DFT results

- TiSi2-type RuAl2, platinum at the aluminum position, substituted fraction x = 1/16: PBEsol substitution energy 1.48 eV
- CuNi5Te8 in I-4m2, neutral Ni vacancy (4-fold site), 28-atom cell, from the pure elements: PBEsol ΔE_f 0.37 eV
- WRhPtNi(100) in I-4m2, 5.7 Å thick film: vdW-DF workfunction 4.74 eV
- PdAu2In in P4/mmm, neutral missing indium atom, 32-atom cell, chemical potentials of the pure elements: PET-MAD-S 1.6 (machine-learned potential) ΔE_f 1.35 eV
- NaCl-type lanthanum antimonide: v2-sregTM average DOS within approximately ±0.4 eV of the Fermi level 0.156 states/eV per atom
- Ca2SF2, thin (11-20)-oriented layer, thickness: approx. 10 Å, indexing: ordered cell, substitution: Sr for outermost Ca: HSE06 theoretical direct band gap 3.620 eV
- Ir7Rh3 in C2/m: r2SCAN shortest interatomic distance 2.691 Å
- plutonium dioxide (PuO2) in Fm-3m, neutral missing oxygen atom, supercell size: 24 atoms: HSE06 (remark: doubtful) spin polarisation near the Fermi level 100 %